{"formula": "WO2", "sg": "P21", "xc": "PBEsol, Reuss's bound at 300 K", "Reuss bulk modulus at 300 K by PBEsol [GPa]": 234}
{"formula": "Rb3Lu3Te2S4", "sg": "P-3m1", "xc": "PBEsol, Reuss's bound at 300 K", "Reuss bulk modulus at 300 K by PBEsol [GPa]": 39}